Computed values

crystal & space group & functional & magnetic moment per atom [Bohr magnetons per atom] \\
\hline
Mn-Ni-Zn compound MnNi6Zn & Fm-3m, #225 & r2SCAN meta-GGA & 0.81 \\